According to rev-vdW-DF2 on r2SCAN+rVV10 geometries, the reaction Si-C + H2S → Si-SH + H-C of one molecule with one Si-C bond in Si40C44H60 model of a-SiC:H at 42 at% H (at one typical 1.9 Å bond of the attacked SiC4 unit, leaving-group C attached to 2 H and 2 Si, its other bonds at 106°, 108° and 109° to this one) (remark: the same calculation in r2SCAN+rVV10 missed its lab check on reaction energies; the glass is a bond-switching model) has a reaction energy (from the free gas and the empty glass, negative if favourable) of 2.24 eV.

At the r2SCAN+rVV10//rev-vdW-DF2 level, the reaction SiF2CH3* → SiFCH3* + F* on Si-terminated Mo5Si3(110) (remark: not checked against measurements) shows a reaction energy (each species adsorbed separately) of 0.19 eV.